When tetragonal Hg<sub>6</sub>S<sub>2</sub>Se<sub>3</sub>Te (P-4m2, no. 115) is calculated with TM, the calculated gap between filled and empty levels is 0.000 eV.
We ran r2SCAN meta-GGA on a (110) film of LaZrPd<sub>2</sub> (about 7 Å thick (on the ordered crystal's own axes)) and found that its work function is 3.03 eV.
We ran DFT (PBEsol) on neutral V<sub>Li</sub> (site 4 of 6) in trigonal Li<sub>14</sub>MnCuO<sub>9</sub> (P3, no. 143) (25-atom cell) (remark: doubtful: a reported test of magnetic order or of stability may not show what is said of it) and found that its largest shift of a host atom is 0.971 Å.
When Zn substituting for Cu in LaCuCdAs2 (P3m1) (1 in 6) is calculated with HSE06 hybrid DFT, the calculated widest gap near the Fermi level is 0.554 eV and the calculated gap between filled and empty levels is 0.000 eV.